DFT results

Within GGA-PBEsol, UPt2Sn (P63/mmc) (biaxially strained by +2.4% in the (0001) plane) is found to have a strain perpendicular to the (0001) plane of -3.531 %.

CaCo3CuB (P6/mmm) (biaxially strained by -1.5% in the (0001) plane) was studied in GGA-PBEsol, where its strain perpendicular to the (0001) plane equals 1.282 %.